Calculated properties

baddeleyite (zirconia), arsenic on the oxygen site, charge +2, spin 1/2, on the O site with 3 Zr at a mean 2.09 Å, about C1 symmetry, nucleus: Zr with 6 O at 2.03 to 2.34 Å and 1 As at 2.86 Å, 2.86 Å from the atom with the most spin by DD-PBE0 on HSE06 geometries (remark: this charge is never the stable one) → C_Q(⁹¹Zr) -42.5 MHz, net unpaired spin inside the atomic Voronoi polyhedron 0.100 electrons
HfZrO4 (space group Pc), vacancy of Hf next to a vacancy of O, polar orthorhombic phase, Hf and Zr in alternate (001) planes, charge -1, spin 1/2, on the O site with 2 Hf and 1 Zr at a mean 2.11 Å, about C1 symmetry, nucleus: Zr with 7 O at 2.10 to 2.25 Å, 2.1 Å from the atom with the most spin by HSE06 hybrid DFT (remark: this charge is never the stable one) → C_Q(⁹¹Zr) -28.8 MHz, η 0.24, net unpaired spin inside the atomic Voronoi polyhedron -0.007 electrons, s-projected spin magnetization within the atom's PAW sphere -0.002 electrons, d-orbital spin population in the atom's PAW sphere -0.007 electrons
zircon (ZrSiO4), vacant zirconium site, charge -3, spin 1/2, about Cs symmetry, nucleus: Zr with 8 O at 2.10 to 2.31 Å, 4.22 Å from the atom with the most spin by PBEsol on HSE06 geometries (remark: this charge is never the stable one; the state is in doubt) → C_Q(⁹¹Zr) -26.4 MHz, net unpaired spin inside the atomic Voronoi polyhedron 0.000 electrons